PET-OMat-S (machine-learned potential) run on intermetallic SrPdCd₄ [#187] finished: lowest zone-centre optic mode frequency (negative when imaginary) = 38.40 1/cm
HSE06 run on Y4S5Te [C2/m], on the lattice of Bi4S5Te finished: computed band-gap energy = 1.3 eV
r2SCAN run on CoNi₃Si₈ (cobalt nickel silicide) [#221], uniaxial [110] strain of -2.25%, laterally clamped finished: computed band-gap energy = 0.0 eV
HISS+SOC run on Br1 Cl5 Cs2 Li4 [#121] finished: effective mass of electrons = 0.42 m0